DFT results

r2SCAN gives Ca₅SrO₆(010) surface (space group C2/m) (5.1 Å slab) a surface energy per unit area of 1.92 J/m^2.
HSE06 gives GaPdY₂(110) surface (space group Fm-3m) (9.9 Å slab) a calculated E_gap of 0.00 eV.
PET-OMat-S+D3(BJ) (machine-learned potential) predicts that CdSrAsI (space group R-3m) has a ΔE_f of -1.12 eV atom⁻¹.
r2SCAN gives ordered In₂Si₀.₅Ge₀.₅STe₂ (space group Amm2) (remark: doubtful: it includes the strain energy of another functional's geometry) a ΔE_f of -0.23 eV atom⁻¹.
PBEsol predicts that the (101) surface plane of silver tantalate (AgTaO₃) (space group P4/mbm) (8.0 Å slab) has an IP of 6.42 eV.
PET-OMat-S (machine-learned potential) gives FeAl6Ge2 (space group P-62m) (remark: without LO-TO splitting) a top zone-centre optical mode of 322 cm^-1.
HISS predicts that AlZr₂HfN (space group Cmcm) has a cell volume per atom of 17.0 Å³/atom.
HSE06+D3(BJ) predicts that Cl substituting for F (site 5 of 6) in AuAs2F12 (space group P-1) (1 in 24) has a mean density of states in a window of roughly ±0.4 eV centred on E_F of 0.020 states/eV per atom.